Simulation summary

With rev-vdW-DF2, we obtain for the Ir(CH2CHCH2)2(CH2CHCH) adsorbate on Ir(100) a shortest Ir_ads–Ir_surf distance of 2.61 Å, a shortest C–Ir bond length between adsorbate and surface of 2.12 Å, a maximum C-C bond length within the adsorbate of 1.49 Å and a longest Ir-C bond length in the adsorbate of 2.16 Å.